- SnGe2O6 (P42/mnm): r2SCAN+U volume per atom 10.2 Å³ per atom
- LaTh3C4 (Pm-3m): r2SCAN+rVV10 volume per atom 19.1 Å³ per atom
- Sr2AuO3 (C2/m): r2SCAN E_form -2.10 eV atom⁻¹
- WO3 (Pmn21), (010) slab, on: cation: r2SCAN+U energy of adsorption of H2O at a metal or metalloid ion site -0.93 eV, energy of adsorption of NH3 at a metal or metalloid ion site -1.27 eV, relative energy of adsorption ΔEad(H2O) − ΔEad(NH3) at a surface metal or metalloid ion 0.34 eV
- Mg5Pd4Sb4 (P-43m): r2SCAN volume per atom 20.2 Å³ per atom
- Sc7W3O20 (P21212), element: O: r2SCAN+U E_f(V_O) at the surface 2.48 eV
- Rb7LiHf22Te48 (P1), (001) slab: r2SCAN+rVV10 surface energy γ 0.15 J/m²
- ZrSnSe3 (P21/m): rev-vdW-DF2 E_form -0.98 eV atom⁻¹